Simulation summary

| Crystal | Space group | Case | Theory | Remark | Result |
|---|---|---|---|---|---|
| GaAs with 50% GaSb, doped with 10^18.43 cm⁻³ Cd, grown at 550 °C with anion share 0.3 | - | - | VASP (PBEsol with hybrid band edges) | - | log10 of the p-type carrier density in 1/cm³ 18.43; log10 of the compensating charge density in cm⁻³ 12.89; log₁₀ of the solute saturation concentration in cm⁻³ 18.44; dopant supersaturation -0.00292 eV |
| Ta3Nb2Sb4 | Cm | (101) surface | RPBE | - | DFT (RPBE) adsorption energy for H* -0.09 eV |
| sample of ZnTe grown at 900 °C (anion share 0.2) with 10^18.9 P and 10^17.5 S dopant atoms per cubic centimeter | - | - | VASP (PBEsol with hybrid band edges) | in holes, at the solubility limit | log10 of the doping limit in cm⁻³ 19.17 |
| monoclinic C1 Cu1 Sr1 | #12 | - | DFT-r2SCAN | - | atomic volume 20.5 A^3/atom |
| orthorhombic Br2 Cl1 Li1 Sr1 | #62 | - | r²SCAN+rVV10 | - | mass density 3.83 g/cc; formation energy ΔE_cp relative to the most competing phases 11 meV/atom; cohesive energy 3.88 eV per atom |
| cubic Ba2 Ga1 O6 Sb1 | #225 | - | r²SCAN+rVV10 | - | formation energy from the elements -2.51 eV per atom |
| monoclinic C3 Li2 O9 Zn2 | #5 | - | DFT-r2SCAN | - | formation energy from the elements -1.73 eV per atom |
| trigonal Cu2 La4 S3 | #164 | - | DFT-PBE | - | atomic volume 24.2 A^3/atom |
| orthorhombic Al4 Co2 Ni3 | #65 | - | DFT-r2SCAN | - | highest magnetic moment on any atom 2.09 μB; μ_0M 0.38 T; absolute DOS spin polarization at E_F 25 %; energy by which FM order is favored over the best competing order 5 meV per magnetic atom |
| Si: silicon with 2 C and 2 O added, structure 16d729 | - | - | Our DFT code (PBEsol) | - | energy difference ΔE with respect to the starting configuration -2.57 eV |
| tetragonal Na1 P1 Pt3 | #129 | - | DFT-r2SCAN | - | mass density 12.51 g/cc; formation energy ΔE_cp relative to the most competing phases 34 meV/atom; cohesive energy 4.85 eV per atom; density of states at the Fermi level 0.14 per eV per atom |
| Al2O3: the α-Al2O3(0001) surface with 2 Cl and 2 H added, structure 41ea66 | - | - | DFT-r2SCAN | - | energy difference ΔE with respect to the starting configuration -2.17 eV |